Computed values

Calculations on Ti on Ga's site in wurtzite GaN (P63mc) (charge 0, spin 1/2, about Cs symmetry, nucleus: Ga with 4 N at 1.93 to 1.95 Å, 3.23 Å from the atom with the most spin, mean of 2 alike) with r²SCAN on HSE06 geometries yield an e²qQ/h for ⁶⁹Ga of 2.99 MHz and a site spin magnetisation (Voronoi-cell integration) of 0.008 electrons. With ωB97M-V/C-PCM//B3LYP-D4, we obtain for the aqueous cleavage of the Si-O bond of Si(OH)2F-OSi(OH)3 (a cluster model of SiO2) by OH⁻ (1 further explicit water, etchant at 1 mol/L, associative path) (remark: this method missed its lab check; with so few waters the separated reactants lie too high, so the etchant seems too reactive) a free energy of activation ΔG_act (25 °C, max. rise from reactants or any prior minimum) of 43.0 kJ/mol and a base-10 logarithm of the per-bond Eyring rate in s⁻¹ at 25 °C and an etchant concentration of 1 mol L⁻¹ of 5.3. With CCSD(T)//ωB97X-D3(BJ), we obtain for the gas-phase dissociative electron attachment e⁻ + Sn(O)Me → SnMe⁻ + O (remark: not checked against measurements) a 0 K thermochemical threshold energy of 2.73 eV. Calculations on H3PO4-promoted Si–N hydrolysis of the silicon nitride model cluster Si(NH2)F2-N(SiH3)2 in water (3 added explicit waters, c(etchant) = 1 mol/L, associative path instead of the lowest path located) with r²SCAN-D4/SMD//B3LYP-D4 (remark: this method missed its lab check; ωB97M-V's Si-N barriers are far below those from measured etch rates) yield a free energy of activation ΔG_act (25 °C, max. rise from reactants or any prior minimum) of 52.7 kJ/mol.